First-principles data

The band of the antisymmetric C-H stretch of CH2 bonded to C and N (one mode per cell) at the reacting site after the step O-H* + SiMe3(NEt2) → O-SiMe2(NEt2)* + CH4 on SiO$_2$(101) (α-cristobalite, 4.9 single silanols/nm²) (in-plane cell area of 1.6 nm²) was studied in DFT-PBEsol (remark: not checked against measurements; the product may have lower forms), where its infrared intensity (per cell, field normal to the surface) equals 0.0 km/mol.